First-principles data

crystal, symmetry, system, method, remark, result
sapphire (aluminum(III) oxide), -, "N_O-Cu_i complex, charge -1, spin 1/2, about C1 symmetry, nucleus: Cu with 1 N at 1.93 Å, 3 O at 2.01 to 2.29 Å and 2 Al at 2.12 to 2.25 Å, part of the defect, 2.12 Å from the atom with the most spin", r²SCAN on HSE06 geometries, not checked against measurements; this charge is never the stable one, quadrupole coupling eQVzz/h of ⁶³Cu 55.2 MHz
an extra Ni atom in amorphous AlN, -, "charge +1, mean over cells' lowest sites", r2SCAN meta-GGA, this method missed its lab check; a learned potential made the glass, distance from Ni to its nearest atom 1.82 Å
the gas-phase reaction MoO2(acac)2 + cyclo[NHSiH2NHSiH2] → MoO2(cyclo[NSiH2NHSiH2])(acac) + Hacac, -, "second reactant: a molecular model of a silazane ring of two Si; surface modeled: silicon nitride; Hacac: acetylacetone (enol), acac: acetylacetonate", ωB97M-V//ωB97X-D3(BJ) (ωB97X-V for some structures), -, Eckart tunneling factor at the highest transition state (100 °C) 1; Eckart tunneling factor at the highest transition state (200 °C) 1; Eckart tunneling factor at the highest transition state (300 °C) 1; Eckart tunneling factor at the highest transition state (400 °C) 1
non-crystalline In–Ga–Zn oxide with [In]:[Ga]:[Zn] = 10:1:1, -, "O atom (bonded to 2 In and 1 Ga; 3.41 Å from the defect) at interstitial H (charge +1; as a hydroxyl; nearest metals In at 2.5 Å, In at 2.6 Å, In at 2.6 Å, In at 2.8 Å and In at 3.1 Å)", HSE06 on r²SCAN geometries, such values missed their lab check; a learned potential made the glass; includes a lasting rearrangement of the glass, quadrupole coupling C_Q of ¹⁷O 5.29 MHz
gas-phase oxidative addition Mo(EtCp)2 + CH4 → MoH(EtCp)2(CH3), -, -, transition-state theory with Eckart tunneling on ωB97M-V//ωB97X-D3(BJ), "this method missed its lab check on rates; needs a change of spin, so may be far slower; another path, which needs no crossing of spins, may set the rate; may be far slower at low pressure", "log10 of the reaction probability per collision (100 °C, singlet path, high-pressure limit) -14.7; log10 of the reaction probability per collision (200 °C, singlet path, high-pressure limit) -12.7; log10 of the reaction probability per collision (300 °C, singlet path, high-pressure limit) -11.4; log10 of the reaction probability per collision (400 °C, singlet path, high-pressure limit) -10.4"
excess Co atom in non-crystalline TeO2, -, "total cell charge +1, mean over cells of the lowest-energy site", r2SCAN meta-GGA, this method missed its lab check; a learned potential made the glass; charge or spin leaves the guest in some cells, distance from Co to its nearest atom 1.87 Å
"polar orthorhombic Hf0.5Zr0.5O2 (S.G. 29, Pca21), 1.56% O site vacancies, uncompensated", -, "(001) film, +2% biaxial strain, Hf16Zr16O63 SQS cell, homogeneous polarization switching via Pbcm with O crossing the cation planes", r²SCAN+rVV10, not checked against measurements, "switching barrier 137.9 meV per formula unit; energy of the reversed state relative to the start, with the dopants left in place -0.3 meV per formula unit; spontaneous polarization (half the charge switched along c) 68.9 μC/cm²"
Ti3AlC(001)/m-HfO2(001)/Ti3AlC(001) stack, -, "N on O's site (1.7 Å into the monoclinic HfO2(001) from the electrode's outer plane; nearest its centre are N at 0.0 Å, Al at 1.9 Å and Hf at 2.0 Å) in a stack", PBEsol on r²SCAN geometries, atoms' shifts narrowly missed their lab check; one small model of the interface; atoms move off their sites; the stack's own moments are left out, "initial-state Al 2p binding-energy shift caused by the defect (one atom 1.9 Å from the defect's centre) 0.07 eV; initial-state Hf 4f binding-energy shift caused by the defect (one atom 2.0 Å from the defect's centre) -0.33 eV; initial-state Hf 4f binding-energy shift caused by the defect (one atom 2.1 Å from the defect's centre) -0.44 eV; initial-state Ti 2p binding-energy shift caused by the defect (one atom 2.2 Å from the defect's centre) -0.09 eV; initial-state O 1s binding-energy shift caused by the defect (one atom 2.9 Å from the defect's centre, the lower in value of 2 sorts there) -0.16 eV; initial-state O 1s binding-energy shift caused by the defect (one atom 2.9 Å from the defect's centre, the higher in value of 2 sorts there) 0.07 eV"
amorphous SiO2 with a free OH density of 1.4 nm⁻², -, "etch step (*O)3Si(OH) + HF(g) + NH3(g) → (*O)3SiF + H2O(g) + NH3(g) (HF replacing OH, with NH3 as the proton's relay), reacting Si initially has O nearest neighbors at 1.62, 1.63, 1.65 and 1.66 Å and loses its bond to the one at 1.62 Å, 1.45 nm² cell", r²SCAN+rVV10, "one patch of a glass that a learned potential made; one site of one small amorphous model; the surface is metastable, as it has a lower form", length of the new Si-F bond in the product 1.58 Å
Mg-substituted m-phase Hf0.5Zr0.5O2 (P21/c) with a Mg cation fraction of 6.25% and a compensating O-vacancy fraction of 3.12%, -, "epitaxially strained to the (111) plane of the polar phase at -2% biaxial strain, in its own lowest-energy orientation, single Hf15Zr15Mg2O62 SQS", r2SCAN meta-GGA, not checked against measurements; the monoclinic phase is strongly distorted, "mean static permittivity (at fixed strain) 21.3; static permittivity normal to the film (at fixed strain, with its long axis at about 55° to the film's normal, its twofold axis at about 55° to the film's normal and the normal within its acute angle) 20.8; mean optical permittivity 4.58; lowest principal static permittivity (at fixed strain) 16.7; middle principal static permittivity (at fixed strain) 21.1; highest principal static permittivity (at fixed strain) 26.2"
amorphous SiO2 on β-Ga2O3(001), -, O atom (bonded to 2 Si at 1.62 to 1.63 Å with an angle of 130°; 6.2 Å into the amorphous SiO2 from the interface) in a stack, r²SCAN ΔSCF on HSE06 geometries, atoms' shifts narrowly missed their lab check; one small model of the interface; includes this model's interface dipole, core-level O 1s binding-energy shift (relative to the mean line inside the β-Ga2O3) 0.85 eV
aqueous oxidation of the Si-Sb bond of SiF3-SbH2 (a cluster model of antimony-doped silicon) by peracetic acid, -, "stepwise oxidative pathway, 1 M etchant, 3 added explicit waters", r²SCAN-D4/SMD//B3LYP-D4, this method missed its lab check; the change with temperature is unreliable, "log10 of the Eyring rate per bond in s⁻¹ (80 °C, 1 mol/L of etchant) 6.5"
a regular Hf-O bond near the interface of orthorhombic Hf0.5Zr0.5O2(100) on amorphous SiO2, -, "0.2 Å into the orthorhombic Hf0.5Zr0.5O2 from interface 1, total charge 0, reaction: among the atoms of Hf-O + HF, a step that breaks Zr-O, Hf-O, Hf-O, Hf-O, Si-O and F-H and forms Zr-O, Hf-O, Hf-O, Si-F and O-H", RPBE + transition-state theory with a kT/h prefactor, one path at one site in one model; a more direct path may be much lower; an end point may not be fully relaxed; the path dips below its end; not checked against measurements, log10 of the zero-point-corrected reverse rate per second (at 125 °C) -8.7; log10 of the zero-point-corrected reverse rate per second (at 400 °C) 0.4
ZnSe (zinc monoselenide), -, "Au_Zn center, total magnetic moment 2 μB for q = +1 and 1 μB for q = 0", r2SCAN meta-GGA, from an extrapolated curve; such values missed their lab check, "relaxation energy (charge +1, from the geometry of charge 0) 0.12 eV; Huang Rhys factor (charge +1, from the geometry of charge 0) 11"
Ga-Zn-O in the amorphous phase (Ga:Zn at. ratio 1:1), -, "H atom (neighbours Ga at 1.55 Å (which has 3 O); nearest O at 2.54 and 2.73 Å) at an O vacancy holding one H (charge 0; as H on metal; the missing O was bonded to 2 Ga and 1 Zn; nearest metals Ga at 1.8 Å, Ga at 1.8 Å, Ga at 3.5 Å, Zn at 3.6 Å and Zn at 3.6 Å)", LAK on r²SCAN geometries, a learned potential made the glass; this form is never the stable one in HSE06, net s spin on the atom (in its PAW sphere) 0.034 electrons
In-Zn-O in the amorphous phase (In:Zn at. ratio 1:5), -, "Zn atom (bonded to 4 O at 1.90 to 2.04 Å), defect-free quenched configuration #6", LAK on r²SCAN geometries, such values missed their lab check; a learned potential made the glass, quadrupole coupling C_Q of ⁶⁷Zn 19.9 MHz
wurtzite AlN, P63mc, "C on N's site next to Sc on Al's site, charge 0, spin 1/2, about C3v symmetry, nucleus: Al with 4 N at 1.88 to 1.89 Å, 4.24 Å from the atom with the most spin, mean of 6 alike", HSE06 hybrid DFT, the isotropic part lacks core polarization, principal ²⁷Al hyperfine value (smallest in size) -0.10 MHz; principal ²⁷Al hyperfine value (middle in size) 0.27 MHz; principal ²⁷Al hyperfine value (largest in size) 1.49 MHz
In-Zn-O in the amorphous phase (In:Zn at. ratio 1:2), -, "O atom (bonded to 2 In and 2 Zn; 2.97 Å from the defect) at an O vacancy holding one H (charge +1; as H on metal; the missing O was bonded to 2 In and 2 Zn; nearest metals Zn at 2.0 Å, In at 2.1 Å, Zn at 2.1 Å, In at 2.5 Å and Zn at 2.9 Å)", LAK on r²SCAN geometries, such values missed their lab check; a learned potential made the glass, quadrupole coupling C_Q of ¹⁷O -2.23 MHz
4-atom Nb cluster on TiN(111) terminated by a complete O layer at the positions of the next N layer, -, "most stable structure located, not reacted with the substrate", DFT (PBEsol), the same calculation in r2SCAN+rVV10 missed its lab check; rests on an intact structure that is metastable against reacting with the surface; an idealized termination, binding energy per atom against isolated adatoms (positive if bound) -0.19 eV; energy to detach one atom as an isolated adatom -0.14 eV; energy per atom relative to the bulk metal 1.79 eV
single Cr adatom at a close-packed step on the Rh(100) surface, -, -, r²SCAN+rVV10, this method missed its lab check on metal adatoms; the program warned about an electronic state; functionals disagree on its spin; the slab's magnetism may be an artefact, "adsorption energy at the step's foot, from the free atom (negative if bound) -4.188 eV"
monoclinic ordered Sc0.125Al0.875N, "Cm, monoclinic", "Ce_Sc center, ordered alloy", r²SCAN with HSE06 band edges, a charge may not be stable; a further charge may be stable; not checked against measurements, lowest stable charge -1 e
bare monoclinic HfO2(-111), -, "surface Hf atom (bonded to 6 O, and to Cl of the adsorbate; 1.4 Å below the adsorbate-free surface's top heavy atom; Hf-O 2.10 to 2.19 Å, Hf-adsorbate Cl 2.67 Å) beside the adsorbed product of the step SiCl3* → SiCl2* + Cl* (earlier: Si2Cl6 dissociates at its bond to SiCl3; SiCl3 = trichlorosilyl), coverage 0.76 per nm²", PBEsol ΔSCF on r²SCAN+rVV10 geometries, "its lab check passed, but had no case like this; its calibration, in a metal, may not carry over; the product may have lower forms; less sure for a transition metal in a compound", "core-level Hf 4f7/2 binding energy (from the vacuum level of the adsorbate-free surface, calibrated to one measured line) 21.67 eV"
Sn diffusion along the coincidence interface of Rh(111) with Ti-terminated TiN(111), -, "matched at 16:13 surface cells, rotated by 13.9°, TiN strained by -0.4% and -0.4%", RPBE, "the same calculation in r2SCAN missed its lab check; an idealized interface; metastable, as the host can rebuild around the defect", energy of the pair of substitutional Sn and a vacancy on Rh sites above the most stable state of Sn there 1.13 eV
elementary step Ta(CH3)3Cl2(ads) + Si(ads) → Ta(CH3)3Cl(ads) + SiCl(ads) on Si-terminated TaSi2(10-12) at a precoverage of 11.8 Si nm⁻², -, periodic surface cell of 1.53 square nanometres, harmonic transition-state theory on rev-vdW-DF2, "this method missed its lab check on clean surfaces' barriers; the surface itself rearranges; the saddle has no imaginary mode on a rigid slab; the barrier may be too low, as DFT didn't follow the whole path; DFT didn't follow the whole path; may be too fast, as any rise to the separated fragments isn't counted", "log10 of the forward rate constant in s⁻¹ (200 °C, per site at unit coverages) 0.8; log10 of the forward rate constant in s⁻¹ (300 °C, per site at unit coverages) 2.7; log10 of the forward rate constant in s⁻¹ (400 °C, per site at unit coverages) 4.1"
"zinc-blende ZnS(110), with one H2S for each top Zn, a third of them split into SH and H", -, "band of the S-H stretch of SH bonded to Zn (one mode per cell) at the reacting site before the step S-H* + HfCl4 → S-HfCl3* + HCl, 1.2 nm² cell", DFT (PBEsol), not checked against measurements, "infrared intensity (per cell, field normal to the surface) 0.0 km/mol"
tetragonal Ru2Al3, "I4/mmm, tetragonal", "Cr diffusion by exchange with a vacancy, substituting for Ru, as a complex with a vacant Ru site", PBEsol on r²SCAN geometries, the same calculation in r2SCAN missed its lab check; an upper bound, activation energy of diffusion at a fixed vacancy concentration 3.09 eV
bimolecular gas-phase insertion step SiHCl + SiH2I2 → SiH2ClSiHI2, -, -, ωB97X-D3(BJ), -, Si-H distance (reacting bond in the first reactant) 1.48 Å; Si-H Mayer bond order (reacting bond in the first reactant) 0.94; Hirshfeld charge on the Si in the first reactant 0.24 e
clean Y2O3(111) slab with the bixbyite structure, -, "ligand transfer O* + Hacnac → O-H* + acnac* (acnac = 4-iminopent-2-en-2-olate), which hands acnac to a top Y atom (originally bonded to 5 O), in-plane supercell area: 1.94 nm2", RPBE//r²SCAN+rVV10, not checked against measurements; the ligand ends on another atom, reaction energy (from the separated reactants to the product) -1.23 eV
free-standing (-111) slab of monoclinic (P21/c) Hf0.5Zr0.5O2 with 6 cation layers, -, "Hf and Zr in alternate planes, bare, doped with 1 La for Hf and 1 F for O per 44 Å² cell, dopants in the second cation layer", LDA on r²SCAN+rVV10 geometries, not checked against measurements, solution energy (taking up hexagonal La2O3 and HF and giving off monoclinic HfO2 and H2O) -0.169 eV per La; change on doping in the vacuum-level step (face near the dopants minus far face) 0.45 eV
interstitial O near the interface of monoclinic HfO2(001) on amorphous SiO2, -, "0.3 Å into the monoclinic HfO2 from interface 2, bonded to 2 O at charge +2, bonded to 2 Hf + 1 Si at charge -2", HISS, one site in one model; the same calculation in HSE06 missed its lab check, effective correlation energy U (charge -1) -0.47 eV
In-Ga-O in the amorphous phase (In:Ga at. ratio 1:2), -, "Ga atom (bonded to 4 O; 3.16 Å from the defect) at interstitial H (charge +1; as a hydroxyl; nearest metals In at 2.5 Å, In at 2.5 Å, In at 2.7 Å, Ga at 2.7 Å and Ga at 2.7 Å)", LAK on r²SCAN geometries, such values missed their lab check; a learned potential made the glass, quadrupole coupling C_Q of ⁷¹Ga 10.4 MHz
"germanium (110), monolayer hydrogen-terminated (one H per top Ge atom), after 4.4 H per nm² are replaced by bromine", -, "removal of one surface atom as GeBr4(g), in-plane supercell area: 1.36 nm2", rev-vdW-DF2//r²SCAN+rVV10, not checked against measurements; an upper bound, "removal energy (at the easiest site found, with any ligands taken from the surface) 4.54 eV"